Task: estimate the r²SCAN, against HSE06's band edges result for an interstitial nickel atom in Bi$_3$ScO$_6$ in R$\bar{3}$.
Answer: donor ionisation energy (E$_C$ − E$_D$) 1.19 eV, defect acceptor level above the valence band edge 2.63 eV and distance of the deepest charge transition level from the closer band edge 1.19 eV

Q: What does r²SCAN, against HSE06's band edges give for an interstitial hydrogen atom in marcasite-type ruthenium ditelluride?
A: The donor ionisation energy (E$_C$ − E$_D$) is 0.19 eV, the distance of the deepest charge transition level from the closer band edge is 0.19 eV, the defect acceptor level above the valence band edge is 0.88 eV and the formation energy of H_i⁺ at the VBM is 1.15 eV.

Q: What does r²SCAN+rVV10, against HSE06's band edges give for interstitial N in In4SbAs3 in P-43m?
A: The donor ionisation energy (E$_C$ − E$_D$) is 0.18 eV and the distance of the deepest charge transition level from the closer band edge is 0.02 eV.

Task: estimate the r²SCAN+rVV10, against HSE06's band edges result for nickel at the bismuth position in SrBi$_2$O$_4$ in C2/m.
Answer: donor ionisation energy (E$_C$ − E$_D$) 2.96 eV, defect acceptor level above the valence band edge 2.05 eV, distance of the deepest charge transition level from the closer band edge 1.68 eV, photon energy ħω_max at the maximum of the defect emission band 1.11 eV and classical carrier capture barrier ΔE$_b$ 0.33 eV